DFT results

Crystal  Space group  System  Theory  Remark  Result  experiment
Au2Sn3  P63/mmc  -  r2SCAN+rVV10  -  density of states within about 0.2 eV of the Fermi energy 0.415 states/eV per atom  -
elpasolite Rb2NaCuF6  -  -  PBEsol+U  -  maximum spin magnetic moment on a single atom 1.154 μB  -
CaHg2  P6/mmm  neutral Hg vacancy defect (Vac_Hg), simulation box of 36 atoms  r2SCAN  -  density of states within about 0.4 eV of the Fermi energy 0.495 states/eV per atom  -
IrCo2Cu2Al5(010) surface  C2/m  4.0 Å thick film  HSE06  -  calculated band gap 0.00 eV  -
Sr2NiPoO6  C2/m  neutral O vacancy defect (Vac_O) (5-fold site), simulation box of 30 atoms  r2SCAN  -  maximum host-atom displacement 0.327 Å  -
ZnSeF(100) surface  C2  10.2 Å thick film  HSE06  -  calculated minimum vertical band gap 2.263 eV  -
Cd2GeAs4  Pnma  Mn at the Ge position (Mn_Ge), substitution level 1/4  BEEF-vdW  doubtful: the moment doesn't fit the electron count, so bands are partly filled on this k-mesh  total spin magnetic moment of the cell 3.401 μB; maximum spin magnetic moment on a single atom 3.535 μB  -
InSb3STe5  Cm  sheet, 3 layers  HISS  -  calculated minimum vertical band gap 0.725 eV  -
wurtzite-derived zinc silicon nitride  -  Rh at the Zn position (Rh_Zn), substitution level 1/8  r2SCAN  -  lattice parameter a 5.251 Å; lattice constant b 6.288 Å; lattice constant c 5.043 Å; mean dopant-site bond length (CN = 4) 2.158 Å; ΔV_atom/V_atom 1.278 %  -
ordered Cd0.5Hg0.5S0.25Te0.75  Pmm2  -  PBEsol  -  lattice parameter a 4.496 Å; lattice constant b 4.497 Å; lattice constant c 12.59 Å  -
Mn2PdNiSb2  R3m  under +2% of biaxial strain in the (0001) plane ({111} on the underlying cubic axes)  PBEsol  -  density of states within about 0.4 eV of the Fermi energy 0.311 states/eV per atom; DOS spin polarization near EF 55.08 %; maximum spin magnetic moment on a single atom 3.779 μB  -
ordered Al0.6In0.4As0.4Sb0.6  Cm  -  PET-MAD-S 1.6+D3(BJ) (machine-learned potential)  -  B0 54 GPa  -
TaMo  P4/nmm  (100) surface, 8.0 Å film  PBEsol  -  γ_surf 3.57 J/m²  -
Sr2Mn2O5  Pbam  Pb at the Mn position (Pb_Mn), substitution level 1/8  SCAN+rVV10  not the ground state  total spin magnetic moment of the cell 27 μB; maximum spin magnetic moment on a single atom 3.595 μB  -
ScWO4(010) surface  Cmmm  3.5 Å thick film  MS-PBEl  -  work function φ 3.32 eV  -
Pt2CuIn4  R-3m  Pd at the Pt position (Pd_Pt), substitution level 1/8  SevenNet-l3i5 (machine-learned potential)  -  substitution energy E_sub 0.23 eV  -
La3TiBi5  P63/mcm  Sc at the La position (Sc_La), substitution level 1/12  HSE06  doubtful  density of states within about 0.4 eV of the Fermi energy 0.253 states/eV per atom  -
FeCo4Ni7(001) surface  P-1  18.0 Å thick film  LDA  -  work function φ 5.23 eV  -
C3N  Cmmm  neutral C vacancy defect (Vac_C) (site 1 of 2), simulation box of 32 atoms  sX-LDA  -  calculated largest spacing between adjacent energy levels near the Fermi level 0.873 eV; calculated E_LUMO − E_HOMO 0.873 eV; total spin magnetic moment of the cell 2 μB  -
Zr7TaHg8  Fmmm  near pair  r2SCAN+rVV10  doubtful: it includes the strain energy of another functional's geometry  E_int of the pair (< 0 for attraction) -0.050 eV  -
In4GaAs5  I-4  (100) surface, 9.5 Å film  WC  -  calculated minimum vertical band gap 0.902 eV  Ga0.2In0.8As (alloy, F-43m): band gap = 0.51 eV (film, 300 K, direct; epitaxial single crystal on (100) GaAs, n = 1e17-1e18 cm-3, electroreflectance)
WReS4  -  Se substituting for S (site 3 of 4) in a sheet, 1 in 24  PBEsol  -  calculated largest spacing between adjacent energy levels near the Fermi level 0.715 eV; calculated E_LUMO − E_HOMO 0.000 eV  -
A15 Cr3Ir  -  Al at the Ir position (Al_Ir), substitution level 1/8  optPBE-vdW  -  density of states within about 0.4 eV of the Fermi energy 1.330 states/eV per atom  -
Zn2Cr3O8  C2/m  Al at the Zn position (Al_Zn), substitution level 1/4  HSE06  -  total spin magnetic moment of the cell 13 μB; maximum spin magnetic moment on a single atom 2.194 μB  -